With DFT (r2SCAN), we obtain for Pt2Hf8N7 (R3m) a density of 14.67 g/cm³, an energy above competing phases of 106 meV/atom, a cohesive energy of 7.32 eV/atom and a states at Fermi level of 0.28 per eV per atom.

With DFT (r2SCAN), we obtain for Sc2TiC2 (P-3m1, #164) a density of 3.72 g/cm³, an energy above competing phases of 30 meV/atom, a cohesive energy of 6.31 eV/atom and a states at Fermi level of 0.26 per eV per atom.

With hybrid DFT (HSE06), we obtain for AgMn14S14At (C2, #5) a largest atomic moment of 4.32 μB, a magnetisation of 0.00 T and a lead of parallel spins over the best other order of -108 meV per magnetic atom.

Calculations on Ca3Pd4Pb13(110) (Pm-3n, #223) with PET-MAD, on structures that it relaxed and DFT didn't (remark: on (110), O next to Ca, H to Ca and Pb) yield a barrier to splitting gaseous H2O by a learned potential, which relaxed the structures of 0.37 eV, a barrier to splitting adsorbed H2O by a learned potential, which relaxed the structures of 1.19 eV, a transition-state energy for splitting H2O by a learned potential, which relaxed the structures of 0.37 eV and an energy of H2O's fragments side by side by a learned potential, which relaxed the structures of -0.25 eV.